DFT results

formula; space group; system; functional; remark; result
an extra Co atom in amorphous LaAlO3; -; charge +1, Fermi level at mid-gap, mean over cells' lowest sites; PBEsol on r2SCAN geometries; "not checked against measurements; a learned potential made the glass"; "solution energy (against bulk Co) 1.99 eV; solution energy (against a free Co atom) -3.83 eV"
a-InGaZnO4; -; "In atom (bonded to 5 O; 3.68 Å from the defect) at an O vacancy with one H 3.5 Å away (charge -1; as H on metal; the missing O was bonded to 3 In and 1 Ga; the metals nearest to the vacant site are In at 1.6 Å, In at 1.8 Å, In at 2.2 Å, Zn at 3.5 Å and Ga at 3.6 Å)"; r2SCAN meta-GGA; "such values missed their lab check, which had only other elements; a learned potential made the glass; metals trap two of the electrons, and in HSE06 such forms are almost never as stable as charge +1"; "quadrupole coupling C_Q of ¹¹⁵In -122 MHz; field-gradient asymmetry η 0.68"
amorphous HfO2 bearing 6.7 OH groups per square nanometer; -; "surface O atom (bonded to Hf, and to Si of the adsorbate; accepting an H bond from O; 1.1 Å below the adsorbate-free surface's top heavy atom) beside reacted SiMeCl3 (split into CH3Cl2Si (on O) and Cl (on Hf)), θ = 0.84 nm⁻²"; r2SCAN ΔSCF on r2SCAN+rVV10 geometries; "its lab check passed, but had no case like this; one small patch, and a learned potential made the glass; other products may be lower"; "core-level O 1s binding energy (from the vacuum level of the adsorbate-free surface, calibrated to one measured line) 535.96 eV; core-level O 1s binding-energy shift (relative to the substrate's own line) 1.61 eV; initial-state part of the O 1s shift (relative to the substrate's own line) 0.86 eV; final-state (screening) part of the O 1s shift (relative to the substrate's own line) 0.75 eV"
clean (110) surface of molybdenum; -; band of the scissor of CH2 bonded to C and three Mo (one mode per cell) at the reacting site before the step Et* + H* → C2H6 (earlier: C2H6 dissociates at a bond to H), slab model with a cell area of 1.1 nm²; DFT (PBEsol); not checked against measurements; infrared intensity (per cell, field normal to the surface) 2.1 km/mol
Ta; P4_2/mnm, #136; Fe hopping between interstitial positions; PBEsol on r2SCAN geometries; the same calculation in r2SCAN missed its lab check; energy of the highest saddle above the substitutional guest 2.79 eV
a-Ga-Zn-O (cation ratio Ga:Zn = 2:1); -; "Ga atom (bonded to 4 O; 2.52 Å from the defect) at interstitial H (charge +1; as a hydroxyl; nearest metals Zn at 2.4 Å, Ga at 2.4 Å, Ga at 2.5 Å, Zn at 2.6 Å and Ga at 2.7 Å)"; r2SCAN meta-GGA; "not checked against measurements; a learned potential made the glass; without the cell's charged background, about 0.2 eV higher per unit of positive charge; with the core hole its sign may differ"; "initial-state Ga 1s binding-energy shift (relative to its element's mean in the defect-free film) 0.19 eV; initial-state Ga 1s binding-energy shift (relative to the same atom without the defect) 0.07 eV"
second intermediate in the aqueous cleavage of the Ge-O bond of Ge(OH)3-OSiH3 (a cluster model of SiGe's oxide) by HF; -; "6 further explicit waters, etchant at 1 mol/L, associative path; at this point: adduct"; ωB97M-V/SMD//B3LYP-D4; -; "Ge-O Wiberg bond order (bond to the leaving group) 0.39; intrinsic atomic orbital charge on the central Ge 1.78 e; intrinsic atomic orbital charge on the leaving O -0.86 e; Ge-F Wiberg bond order (new bond) 0.52"
amorphous Al2O3 bearing 7.2 OH groups per square nanometer; -; "surface Al atom (bonded to 5 O, and to O of the adsorbate; 1.9 Å below the adsorbate-free surface's top heavy atom) beside intact adsorbed Hf(OEt)4, θ = 0.45 nm⁻²"; PBEsol ΔSCF on r2SCAN+rVV10 geometries; "its lab check passed, but had no case like this; one small patch, and a learned potential made the glass; the surface is metastable, as it has a lower form; its calibration, in a metal, may not carry over; a bond of the surface opens"; core-level Al 2p3/2 binding energy (from the vacuum level of the adsorbate-free surface, calibrated to one measured line) 79.09 eV